First-principles data

[PBE0] Y2ScInN4 [I4/mmm], (100) surface, 4.8 Å film: electron affinity χ = 2.08 eV
[r²SCAN+D3(BJ)-ATM] trigonal Cu2GaAlO4 [P-3m1, #164], neutral copper vacancy (V_{Cu}), supercell size: 32 atoms, reference: pure elements (remark: doubtful: it includes the strain energy of another functional's geometry): ΔEf = 1.32 eV
[PET-OMat-S (machine-learned potential)] B1 LiCl, lead-for-lithium substitution (Pb_{Li}), 1 in every 16 substituted: ΔE_sub = 4.44 eV
[DFT (PBEsol)] monoclinic Mg2HgZn3O6 [C2, #5]: formation energy per atom = -1.67 eV atom⁻¹
[HSE06@PBE] rock-salt CaS: computed band-gap energy = 3.48 eV [experimental value: band gap = 4.41 eV]
[DFT (PBE)] GdScSi2 [Amm2], (010) surface, 8.3 Å film: magnetic moment per atom = 1.94 μ_B/atom
[PET-OMat-S (machine-learned potential)] tetragonal Ga2SbBi [I-42d, #122], tin-for-bismuth substitution (Sn_{Bi}), 1 in every 8 substituted: ΔE_sub = -0.02 eV
[DFT (PBEsol)] hexagonal NiTe, (10-10) surface, 13.8 Å thick layer: specific surface energy = 0.64 J/m^2
[RPBE] cubic Ru3Sb [Pm-3m, #221], (111) surface, 6.8 Å thick layer: WF = 4.10 eV
[DFT (r2SCAN)] Cd6Hg2MgZnSe10 [P1]: atomic volume = 28.0 Å3/atom
[HSEsol] HgZnTe2 [P3m1], (11-20) surface, 4.5 Å film: ionization potential = 6.05 eV
[DFT (PBE)] Nb2InC MAX phase, neutral niobium vacancy (V_{Nb}), calculated in a cell of 32 atoms: DOS near EF (about ±0.4 eV) = 0.463 states/eV per atom